HSE06 ΔSCF gives a Ge atom (bonded to 2 Si at 2.40 to 2.41 Å and 1 Ge at 2.58 Å; 2.1 Å from the defect's centre; 2.2 Å into the Si0.5Ge0.5 from the interface) at a Ge vacancy (charge 0; 0.7 Å into the Si0.5Ge0.5 from the interface) in a stack of coherent epitaxial Si₀.₅Ge₀.₅ film on Si(001) (remark: atoms' shifts narrowly missed their lab check; one small model of the interface; includes a wider rearrangement of the stack; atoms move off their sites) a ΔE_B(Ge 2p) relative to the same atom in the defect-free system of -0.05 eV.
PBEsol ΔSCF on r2SCAN geometries predicts that a B–Li defect pair (B_Ge–Liᵢ) in diamond-cubic Ge (at the measured lattice, charge 0, atom: Ge with 1 B at 2.19 Å, 3 Ge at 2.47 to 2.54 Å and 1 Li at 2.64 Å, 2.2 Å from the defect) (remark: such values missed their lab check; one k-point can split like atoms by about 0.3 eV) has a ΔBE(Ge 2p) vs. defect-free bulk of 0.04 eV.